DFT results

ordered Hf0.5Zr0.5O2 (Pc, monoclinic), pair made of Ti incorporated on the Hf sublattice and Mg incorporated on the Hf sublattice, polar orthorhombic phase, Hf and Zr in alternate (001) planes, charge 0, atom: Mg with 7 O at 2.00 to 2.56 Å, part of the defect; r2SCAN ΔSCF (remark: such values missed their lab check, which had only other elements; the frozen core may make Mg's shifts 10 to 20% too large); core-level Mg 2p binding-energy shift (relative to Mg on Hf's site at charge -2): 0.26 eV; initial-state part of the Mg 2p shift (relative to Mg on Hf's site at charge -2): 0.28 eV; final-state (screening) part of the Mg 2p shift (relative to Mg on Hf's site at charge -2): -0.02 eV